Simulation summary

We ran Meep, on r²SCAN on Rh12Ag3In14 (space group P-3m1) and found that its contrast of the reticle's dense line/space pattern is 96.9 % and its mask-induced best-focus difference between two pitches is 5.5 nm.